HBr on Mo(111) by detailed balance with unit sticking on r²SCAN+rVV10//rev-vdW-DF2 (remark: the same calculation in rev-vdW-DF2 missed its lab check on binding energies) -> log10 k_des(200 °C) in s⁻¹ 9.5, log10 k_des(300 °C) in s⁻¹ 10.3, log10 k_des(400 °C) in s⁻¹ 10.9
Ge in Fd-3m, 30° Shockley partial, Burgers vector 1/6⟨112⟩, line along ⟨110⟩, glide plane (111), core structure: glide set, with its core atoms paired along the line, dipole array with cores 19 Å apart by dielectric-dependent r²SCAN hybrid on r²SCAN geometries (remark: not checked against measurements) -> E_core + Eel + ESF per unit length of dislocation 0.396 eV/Å